First-principles data

1. ordered Ga0.5Al1.5O3 (R32): DFT (PBE) enthalpy of formation -2.70 eV atom⁻¹
2. BaSnZr2O6 (Pmm2), -3.6% biaxial strain in the (010) plane: DFT (PBE) distance from tin to the furthest atom in its first coordination sphere 2.369 Å, strain perpendicular to the (010) plane 2.894 %
3. ordered MoSe1.25Te0.75 (Cm): optB88-vdW enthalpy of formation -0.47 eV atom⁻¹
4. ordered InSb0.5As0.5 (P-4m2), +3% biaxial strain in the (001) plane, other dimensions held: DFT (PBE) strain energy per atom 15.66 meV per atom, average in-plane stress (tensile positive) 2.389 GPa